First-principles data

## Sc3TlC (#221), r2SCAN structure
LAK + Boltzmann transport with a constant mean free path results
remark: not checked against measurements; its Fermi surface is small, so slight doping could change this greatly
relative resistivity change in a transverse magnetic field (orbital effect, averaged over three axes, B times mean free path of 100 T nm): 6.1 %
relative resistivity change in a transverse magnetic field (orbital effect, averaged over three axes, B times mean free path of 1000 T nm): 220 %
longitudinal orbital magnetoresistance Δρ/ρ at Bℓ = 100 T nm, averaged over three axes: 1.6 %
longitudinal orbital magnetoresistance Δρ/ρ at Bℓ = 1000 T nm, averaged over three axes: 13 %

## sodium zinc antimonide (#129), r2SCAN structure
r2SCAN+SOC + Boltzmann transport with a constant mean free path results
remark: not checked against measurements; its Fermi surface is small, so slight doping could change this greatly; it has a gap, or nearly one, in some functional, so may be no metal
relative resistivity change in a transverse magnetic field (orbital effect, averaged over three axes, B times mean free path of 100 T nm): 6.3 %
relative resistivity change in a transverse magnetic field (orbital effect, averaged over three axes, B times mean free path of 1000 T nm): 130 %
longitudinal orbital magnetoresistance Δρ/ρ at Bℓ = 100 T nm, averaged over three axes: 2.4 %
longitudinal orbital magnetoresistance Δρ/ρ at Bℓ = 1000 T nm, averaged over three axes: 21 %

## LaNi2In (Pmma), r2SCAN structure, axes b < a < c
HSE06 + Boltzmann transport with a constant mean free path results
remark: not checked against measurements
relative resistivity change in a transverse magnetic field (orbital effect, averaged over three axes, B times mean free path of 100 T nm): 2.2 %
relative resistivity change in a transverse magnetic field (orbital effect, averaged over three axes, B times mean free path of 1000 T nm): 52 %
longitudinal orbital magnetoresistance Δρ/ρ at Bℓ = 100 T nm, averaged over three axes: 1.1 %
longitudinal orbital magnetoresistance Δρ/ρ at Bℓ = 1000 T nm, averaged over three axes: 20 %

## ZrRu3C (#221), r2SCAN structure
PBEsol + Boltzmann transport with a constant mean free path results
remark: not checked against measurements
relative resistivity change in a transverse magnetic field (orbital effect, averaged over three axes, B times mean free path of 100 T nm): 0.38 %
relative resistivity change in a transverse magnetic field (orbital effect, averaged over three axes, B times mean free path of 1000 T nm): 24 %
longitudinal orbital magnetoresistance Δρ/ρ at Bℓ = 100 T nm, averaged over three axes: 0.030 %
longitudinal orbital magnetoresistance Δρ/ρ at Bℓ = 1000 T nm, averaged over three axes: 0.95 %

## Pd5TlP (#123), r2SCAN structure
LAK + Boltzmann transport with a constant mean free path results
remark: not checked against measurements
relative resistivity change in a transverse magnetic field (orbital effect, averaged over three axes, B times mean free path of 100 T nm): 1.0 %
relative resistivity change in a transverse magnetic field (orbital effect, averaged over three axes, B times mean free path of 1000 T nm): 37 %
longitudinal orbital magnetoresistance Δρ/ρ at Bℓ = 100 T nm, averaged over three axes: 0.27 %
longitudinal orbital magnetoresistance Δρ/ρ at Bℓ = 1000 T nm, averaged over three axes: 9.2 %

## Pt3Ga (#127), r2SCAN structure
HSE06 + Boltzmann transport with a constant mean free path results
remark: not checked against measurements
relative resistivity change in a transverse magnetic field (orbital effect, averaged over three axes, B times mean free path of 100 T nm): 2.2 %
relative resistivity change in a transverse magnetic field (orbital effect, averaged over three axes, B times mean free path of 1000 T nm): 52 %
longitudinal orbital magnetoresistance Δρ/ρ at Bℓ = 100 T nm, averaged over three axes: 1.2 %
longitudinal orbital magnetoresistance Δρ/ρ at Bℓ = 1000 T nm, averaged over three axes: 23 %

## Nb3Au2 (#139), r2SCAN structure
r2SCAN+SOC + Boltzmann transport with a constant mean free path results
remark: not checked against measurements
relative resistivity change in a transverse magnetic field (orbital effect, averaged over three axes, B times mean free path of 100 T nm): 1.8 %
relative resistivity change in a transverse magnetic field (orbital effect, averaged over three axes, B times mean free path of 1000 T nm): 45 %
longitudinal orbital magnetoresistance Δρ/ρ at Bℓ = 100 T nm, averaged over three axes: 0.93 %
longitudinal orbital magnetoresistance Δρ/ρ at Bℓ = 1000 T nm, averaged over three axes: 24 %

## LaAlSi2 (P-3m1), r2SCAN structure
r2SCAN + Boltzmann transport with a constant mean free path results
remark: not checked against measurements
relative resistivity change in a transverse magnetic field (orbital effect, averaged over three axes, B times mean free path of 100 T nm): 2.3 %
relative resistivity change in a transverse magnetic field (orbital effect, averaged over three axes, B times mean free path of 1000 T nm): 76 %
longitudinal orbital magnetoresistance Δρ/ρ at Bℓ = 100 T nm, averaged over three axes: 1.8 %
longitudinal orbital magnetoresistance Δρ/ρ at Bℓ = 1000 T nm, averaged over three axes: 31 %

## RbAg5Se3 (#125), r2SCAN structure
r2SCAN+SOC + Boltzmann transport with a constant mean free path results
remark: not checked against measurements; its Fermi surface is small, so slight doping could change this greatly
relative resistivity change in a transverse magnetic field (orbital effect, averaged over three axes, B times mean free path of 100 T nm): 3.0 %
relative resistivity change in a transverse magnetic field (orbital effect, averaged over three axes, B times mean free path of 1000 T nm): 120 %
longitudinal orbital magnetoresistance Δρ/ρ at Bℓ = 100 T nm, averaged over three axes: 0.78 %
longitudinal orbital magnetoresistance Δρ/ρ at Bℓ = 1000 T nm, averaged over three axes: 12 %

## SrNiGe (#62), r2SCAN structure, axes b < a < c
PBEsol + Boltzmann transport with a constant mean free path results
remark: not checked against measurements
relative resistivity change in a transverse magnetic field (orbital effect, averaged over three axes, B times mean free path of 100 T nm): 0.91 %
relative resistivity change in a transverse magnetic field (orbital effect, averaged over three axes, B times mean free path of 1000 T nm): 37 %
longitudinal orbital magnetoresistance Δρ/ρ at Bℓ = 100 T nm, averaged over three axes: 0.51 %
longitudinal orbital magnetoresistance Δρ/ρ at Bℓ = 1000 T nm, averaged over three axes: 19 %

## LaAuAl3 (I4mm), r2SCAN structure
r2SCAN+SOC + Boltzmann transport with a constant mean free path results
remark: not checked against measurements
relative resistivity change in a transverse magnetic field (orbital effect, averaged over three axes, B times mean free path of 100 T nm): 0.55 %
relative resistivity change in a transverse magnetic field (orbital effect, averaged over three axes, B times mean free path of 1000 T nm): 21 %
longitudinal orbital magnetoresistance Δρ/ρ at Bℓ = 100 T nm, averaged over three axes: 0.20 %
longitudinal orbital magnetoresistance Δρ/ρ at Bℓ = 1000 T nm, averaged over three axes: 7.0 %

## BaCu4As2 (#166), r2SCAN structure
r2SCAN + Boltzmann transport with a constant mean free path results
remark: not checked against measurements
relative resistivity change in a transverse magnetic field (orbital effect, averaged over three axes, B times mean free path of 100 T nm): 1.2 %
relative resistivity change in a transverse magnetic field (orbital effect, averaged over three axes, B times mean free path of 1000 T nm): 42 %
longitudinal orbital magnetoresistance Δρ/ρ at Bℓ = 100 T nm, averaged over three axes: 0.45 %
longitudinal orbital magnetoresistance Δρ/ρ at Bℓ = 1000 T nm, averaged over three axes: 13 %

## C16 Zr2Ni (I4/mcm), r2SCAN structure
HSE06 + Boltzmann transport with a constant mean free path results
remark: not checked against measurements
relative resistivity change in a transverse magnetic field (orbital effect, averaged over three axes, B times mean free path of 100 T nm): 2.3 %
relative resistivity change in a transverse magnetic field (orbital effect, averaged over three axes, B times mean free path of 1000 T nm): 55 %
longitudinal orbital magnetoresistance Δρ/ρ at Bℓ = 100 T nm, averaged over three axes: 1.0 %
longitudinal orbital magnetoresistance Δρ/ρ at Bℓ = 1000 T nm, averaged over three axes: 20 %

## Pt5AgP (#123), r2SCAN structure
LAK + Boltzmann transport with a constant mean free path results
remark: not checked against measurements; the lattice has imaginary phonons at 295 K in one or more functionals
relative resistivity change in a transverse magnetic field (orbital effect, averaged over three axes, B times mean free path of 100 T nm): 2.2 %
relative resistivity change in a transverse magnetic field (orbital effect, averaged over three axes, B times mean free path of 1000 T nm): 54 %
longitudinal orbital magnetoresistance Δρ/ρ at Bℓ = 100 T nm, averaged over three axes: 0.80 %
longitudinal orbital magnetoresistance Δρ/ρ at Bℓ = 1000 T nm, averaged over three axes: 17 %

## ZrPtAl (P-62c), r2SCAN structure
HSE06 + Boltzmann transport with a constant mean free path results
remark: not checked against measurements
relative resistivity change in a transverse magnetic field (orbital effect, averaged over three axes, B times mean free path of 100 T nm): 2.0 %
relative resistivity change in a transverse magnetic field (orbital effect, averaged over three axes, B times mean free path of 1000 T nm): 66 %
longitudinal orbital magnetoresistance Δρ/ρ at Bℓ = 100 T nm, averaged over three axes: 0.79 %
longitudinal orbital magnetoresistance Δρ/ρ at Bℓ = 1000 T nm, averaged over three axes: 15 %

## Na2Ca2Ta3O10 (#139), r2SCAN structure
HSE06 + Boltzmann transport with a constant mean free path results
remark: not checked against measurements
relative resistivity change in a transverse magnetic field (orbital effect, averaged over three axes, B times mean free path of 100 T nm): 1.2 %
relative resistivity change in a transverse magnetic field (orbital effect, averaged over three axes, B times mean free path of 1000 T nm): 69 %
longitudinal orbital magnetoresistance Δρ/ρ at Bℓ = 100 T nm, averaged over three axes: 1.2 %
longitudinal orbital magnetoresistance Δρ/ρ at Bℓ = 1000 T nm, averaged over three axes: 13 %